Simulation summary

Compound, Symmetry, System, Theory, Remark, Result
monoclinic zirconium(IV) oxide, P2₁/c, "F–Ga defect pair (F_O–Ga_Zr), charge -1, spin 1/2, on the O site with 3 Zr at a mean 2.09 Å, about C1 symmetry, nucleus: O with 2 Zr at 2.03 to 2.06 Å and 1 Ga at 2.07 Å, 2.07 Å from the atom with the most spin", r²SCAN on HSE06 geometries, this charge is never the stable one; in a test radical the isotropic part was over 25% off the all-electron value, isotropic ¹⁷O hyperfine constant A_iso -36.1 MHz; ¹⁷O dipolar hyperfine coupling T (A∥ = a_iso + 2T) -5.55 MHz
"aqueous oxidation of the Si-H bond of Si-H at a corner of a ten-atom cage cut from silicon and capped with H, as on a (111) face (a cluster model of silicon) by H2O2 with F⁻", -, "nonconcerted oxidation, 3 additional explicit H₂O, 1 M preformed etchant complex", r²SCAN-D4/SMD//B3LYP-D4, this method missed its lab check, maximum Gibbs energy rise from the reactants or any minimum to a later transition state at 25 °C 82.0 kJ/mol; base-10 logarithm of the per-bond Eyring rate in s⁻¹ at 25 °C and a pre-associated etchant concentration of 1 mol L⁻¹ -1.6
Ga-doped wurtzite CdS (P6₃mc) with Ga on 2.78% of the Cd sites (5.5×10²⁰ cm⁻³), -, "neutral dopants in a periodic supercell, undoped r2SCAN+rVV10 lattice parameters", DFT-r2SCAN, not checked against measurements, average linear lattice strain if the cell were allowed to relax -0.046 %; Δc/c upon cell relaxation 0.066 %; eigenstrain perpendicular to the c axis -0.102 %; linear lattice strain per unit dopant concentration -0.83 Å³; calculated bandgap variation arising from impurity-induced lattice strain alone 0.000 eV
Ti5Si3, P63/mcm, "N migration by the interstitial mechanism, at the highest saddle for diffusion in three dimensions, N next to 2 Si and 3 Ti", DFT-r2SCAN, -, shortest N-Si interatomic distance 1.77 angstrom; shortest N-Ti interatomic distance 1.93 angstrom; separation of the nitrogen atom from the closest ideal N-neighboring silicon lattice site 1.28 angstrom; jump length λ of the nitrogen atom 1.67 angstrom